First-principles data

formula	symmetry	theory	μ_0M_s [T]	degree of spin polarisation at the Fermi energy [%]
tetragonal Co2FeGa2Ir2Ti	P-4m2	r2SCAN	0.66	100